Simulation summary

clean hexagonal La2O3(0001) after uptake of 0.8 HBr/nm², simulation cell with a 1.20 nm² cross-section parallel to the surface
functional: r²SCAN+rVV10
mean Bader charge before the modification (surface La bonded to 1 Br of the added atoms): 2.09 e
mean Bader charge after the modification (surface La bonded to 1 Br of the added atoms): 2.08 e
mean length of the intact back bonds to O before the modification (surface La bonded to 1 Br of the added atoms): 2.534 Å
mean length of the intact back bonds to O after the modification (surface La bonded to 1 Br of the added atoms): 2.619 Å

(111) surface of CoSi2, terminated by a Si-Co-Si trilayer and initially bare, after adsorbing 16.4 N per square nanometre, simulation cell with a 1.10 nm² cross-section parallel to the surface
functional: r²SCAN+rVV10
remark: a rebuilt layer, which a real surface needn't reach; r2SCAN+rVV10's magnetism here may be an artefact
mean Bader charge before the modification (lifted surface Si bonded to 3 N of the added atoms): 0.54 e
mean Bader charge after the modification (lifted surface Si bonded to 3 N of the added atoms): 2.61 e
mean length of the intact back bonds to Co before the modification (lifted surface Si bonded to 3 N of the added atoms): 2.305 Å
mean length of the intact back bonds to Co after the modification (lifted surface Si bonded to 3 N of the added atoms): 2.281 Å

initially bare Cu(100), after adsorbing 23.7 F per nm², 1.01 nm² cell
functional: r²SCAN+rVV10
remark: a rebuilt layer, which a real surface needn't reach
mean Bader charge before the modification (surface Cu bonded to 1 F of the added atoms): 0.01 e
mean Bader charge after the modification (surface Cu bonded to 1 F of the added atoms): 0.25 e
mean length of the intact back bonds to Cu before the modification (surface Cu bonded to 1 F of the added atoms): 2.514 Å
mean length of the intact back bonds to Cu after the modification (surface Cu bonded to 1 F of the added atoms): 2.512 Å

(2×1)-reconstructed Ge(100) with one Cl on every dimer atom after Cl→F exchange of 4.7 per nm², simulation cell with a 1.28 nm² cross-section parallel to the surface
functional: r²SCAN+rVV10
mean Bader charge before the modification (surface Ge bonded to 1 F of the added atoms): 0.52 e
mean Bader charge after the modification (surface Ge bonded to 1 F of the added atoms): 0.72 e
mean length of the intact back bonds to Ge before the modification (surface Ge bonded to 1 F of the added atoms): 2.473 Å
mean length of the intact back bonds to Ge after the modification (surface Ge bonded to 1 F of the added atoms): 2.471 Å